DFT results

Cu3Au2CoGd3 (R-3) was studied in PBE+U, where its mean atomic volume equals 19.8 Å³/atom.